{"compound": "In5PAs4", "space_group": "Imm2", "method": "DFT (PBEsol)", "lowest zone-centre optic mode frequency (negative when imaginary) [cm⁻¹]": 42.41}
{"compound": "CoCu₃", "space_group": "Pmmn, orthorhombic", "method": "EAM (force field)", "remark": "not the ground state", "lowest zone-centre optic mode frequency (negative when imaginary) [cm⁻¹]": 105.4}
{"compound": "Co5AlSi4", "space_group": "P4/mmm", "method": "PET-OMat-S (machine-learned potential)", "lowest zone-centre optic mode frequency (negative when imaginary) [cm⁻¹]": 79.31}
{"compound": "TiNi₄", "space_group": "R3̄m, rhombohedral", "method": "PET-OMat-S (machine-learned potential)", "lowest zone-centre optic mode frequency (negative when imaginary) [cm⁻¹]": 67.07}
{"compound": "CuTlTe₂", "space_group": "P4̄m2, tetragonal", "method": "DFT (PBEsol)", "lowest zone-centre optic mode frequency (negative when imaginary) [cm⁻¹]": 35.27}
{"compound": "CIN", "space_group": "Pmmn, orthorhombic", "system": "at 1.5 GPa", "method": "HSE06+D3", "lowest zone-centre optic mode frequency (negative when imaginary) [cm⁻¹]": 51.51}
{"compound": "Ti₃NbRu₂", "space_group": "P4/mmm, tetragonal", "method": "DFT (PBEsol)", "lowest zone-centre optic mode frequency (negative when imaginary) [cm⁻¹]": 110.9}
{"compound": "BaMgAg₂Au₃", "space_group": "C2, monoclinic", "method": "DFT (PBEsol)", "lowest zone-centre optic mode frequency (negative when imaginary) [cm⁻¹]": 51.12}
{"compound": "CdHg2ZnTe4", "space_group": "I-4", "method": "SevenNet-l3i5 (machine-learned potential)", "lowest zone-centre optic mode frequency (negative when imaginary) [cm⁻¹]": 23.25}
{"compound": "PbZnTe₂", "space_group": "P4/mmm, tetragonal", "method": "PET-OMat-S (machine-learned potential)", "lowest zone-centre optic mode frequency (negative when imaginary) [cm⁻¹]": -67.32}
{"compound": "CsTlZn₂Sb₂", "space_group": "P3̄m1, trigonal", "method": "DFT (PBEsol)", "lowest zone-centre optic mode frequency (negative when imaginary) [cm⁻¹]": 38.69}
{"compound": "ZrGeSeTe₃", "space_group": "Cmc2₁, orthorhombic", "method": "PET-OMat-S+D3(BJ) (machine-learned potential)", "lowest zone-centre optic mode frequency (negative when imaginary) [cm⁻¹]": 42.94}
{"compound": "PdNiCuIn", "space_group": "Pmmm, orthorhombic", "method": "hybrid DFT (HSE06)", "lowest zone-centre optic mode frequency (negative when imaginary) [cm⁻¹]": 104.6}
{"compound": "Ba₂Au₃Se₂Te₂", "space_group": "I4/mmm, tetragonal", "method": "PET-OMAD-S (machine-learned potential)", "lowest zone-centre optic mode frequency (negative when imaginary) [cm⁻¹]": -47.99}
{"compound": "Nb₇Ti", "space_group": "I4/mmm, tetragonal", "method": "DFT (r2SCAN)", "lowest zone-centre optic mode frequency (negative when imaginary) [cm⁻¹]": 101.5}
{"compound": "Co₈Pt₃", "space_group": "C2/m, monoclinic", "method": "SevenNet-0 (machine-learned potential)", "lowest zone-centre optic mode frequency (negative when imaginary) [cm⁻¹]": 54.72}
{"compound": "ScMnPb", "space_group": "P4/nmm, tetragonal", "method": "SevenNet-l3i5 (machine-learned potential)", "lowest zone-centre optic mode frequency (negative when imaginary) [cm⁻¹]": 45.95}
{"compound": "Pb9Sb8S21", "space_group": "C2/c", "system": "+2.25% shear strain between [100] and [010]", "method": "DFT (PBEsol)", "lowest zone-centre optic mode frequency (negative when imaginary) [cm⁻¹]": 11.28}
{"compound": "gray As", "space_group": "R-3m", "method": "rev-vdW-DF2", "lowest zone-centre optic mode frequency (negative when imaginary) [cm⁻¹]": 170.5}
{"compound": "Ba₃GeAlSn₂", "space_group": "Imm2, orthorhombic", "method": "PET-MAD-S 1.6 (machine-learned potential)", "lowest zone-centre optic mode frequency (negative when imaginary) [cm⁻¹]": 34.19}
{"compound": "Ag₄Pb", "space_group": "C2/m, monoclinic", "method": "DFT (PBEsol)", "lowest zone-centre optic mode frequency (negative when imaginary) [cm⁻¹]": 56.99}
{"compound": "Ca₆Sc₂O", "space_group": "Fm3̄m, cubic", "method": "hybrid DFT (HSE06)", "lowest zone-centre optic mode frequency (negative when imaginary) [cm⁻¹]": 82.52}
{"compound": "Co₅Mn₃", "space_group": "Pmm2, orthorhombic", "method": "PET-OMat-S (machine-learned potential)", "lowest zone-centre optic mode frequency (negative when imaginary) [cm⁻¹]": 111.5}
{"compound": "Zr₂TiSn₂Se₁₀", "space_group": "P3m1, trigonal", "method": "PET-MAD-S 1.6+D3(BJ) (machine-learned potential)", "lowest zone-centre optic mode frequency (negative when imaginary) [cm⁻¹]": 13.59}
{"compound": "Hg₅ZnS₄Te₂", "space_group": "P3m1, trigonal", "method": "Stillinger-Weber (force field)", "lowest zone-centre optic mode frequency (negative when imaginary) [cm⁻¹]": 22.72}
{"compound": "Ca₄Cu₈SnGeAs₆", "space_group": "I4̄2m, tetragonal", "method": "PET-OMAD-S (machine-learned potential)", "lowest zone-centre optic mode frequency (negative when imaginary) [cm⁻¹]": 29.32}
{"compound": "Tl₂H₄AsPO₈", "space_group": "C2, monoclinic", "method": "MACE-MPA-0 (machine-learned potential)", "lowest zone-centre optic mode frequency (negative when imaginary) [cm⁻¹]": 38.86}
{"compound": "CrSi₂", "space_group": "Fddd, orthorhombic", "method": "DFT (LDA)", "lowest zone-centre optic mode frequency (negative when imaginary) [cm⁻¹]": 183.5}
{"compound": "Be2Cd3Se4Te", "space_group": "Imm2", "method": "MACE-MPA-0 (machine-learned potential)", "lowest zone-centre optic mode frequency (negative when imaginary) [cm⁻¹]": 28.64}
{"compound": "Pd4AuAgSn4", "space_group": "Pm", "method": "DFT (PBEsol)", "lowest zone-centre optic mode frequency (negative when imaginary) [cm⁻¹]": 34.50}
{"compound": "NaBaZnSb", "space_group": "F4̄3m, cubic", "method": "DFT (PBEsol)", "lowest zone-centre optic mode frequency (negative when imaginary) [cm⁻¹]": 66.53, "optical anisotropy Δn (n_e − n_o)": 0.000}
{"compound": "ordered InP₀.₅As₀.₅", "space_group": "R3̄m, rhombohedral", "method": "GFN1-xTB (tight binding)", "lowest zone-centre optic mode frequency (negative when imaginary) [cm⁻¹]": 23.93}